Computed values

Formula, System, Theory, Remark, Result
"near-interface V_Ga, fully strained (pseudomorphic) Al0.25Ga0.75N on GaN(0001)", "1.0 Å into GaN from interface 1, Ga-polarity (0001) face of GaN touching Al0.25Ga0.75N, 4 bonds to N", HSE, one site in one model; this method missed its lab check, "isotropic 14N hyperfine splitting constant of the atom bearing the most spin density, in the -1 charge state 18.8 MHz"
N replacing O near the interface of an amorphous SiO2 layer on amorphous InGaZnO4, "5.5 Å deep in the a-SiO2 layer measured from interface 1, bonded to 2 Si", HSE, one site in one model; this method missed its lab check, "isotropic 14N hyperfine splitting constant of the atom bearing the most spin density, in the +3 charge state 46.7 MHz"
O vacancy with added N near the interface of monoclinic HfO2(001) on amorphous SiO2, 0.6 Å from interface 1 on the amorphous SiO2 side, HSE, one site in one model; this method missed its lab check, "isotropic 14N hyperfine splitting constant of the atom bearing the most spin density, in the 0 charge state 21.7 MHz"
N-on-O substitution near the SiO2/polar GaN interfaces, "0.7 Å from the Ga-face GaN (0001) interface (interface 1) into the amorphous SiO2, bonded to 2 Ga + 1 Si", HSE, one site in one model; this method missed its lab check, "isotropic 14N hyperfine splitting constant of the atom bearing the most spin density, in the 0 charge state 29.1 MHz"
near-interface V_O–N defect in the HfO2/GaN(0001) stack, "0.8 Å inside the a-HfO2 layer, measured from interface 1 with the Ga-face (0001) of GaN", HSE, one site in one model; this method missed its lab check, "isotropic 14N hyperfine splitting constant of the atom bearing the most spin density, in the 0 charge state 23.8 MHz"